DFT results

Q: What does r²SCAN give for Th substituting for Ir at the Σ5 (210)[001] symmetric tilt grain boundary in fcc Ir (one Th atom per 0.17 nm² of boundary, pulled along its normal at 0 K with the lateral lattice held, 30-site bicrystal 3.9 Å across at its narrowest with boundaries 13 Å apart, strain counted from the clean bicrystal's length)?
A: The distance between the Ir-Ir neighbours that the load stretches most (at 0% strain) is 2.68 Å, the max. cavity radius r_max (to nearest nucleus, ε = 0%) is 2.3 Å, the max. cavity radius r_max (to nearest nucleus, ε = 18%) is 2.7 Å and the largest lateral slip between neighbouring atoms (at 18% strain) is 2.3 Å.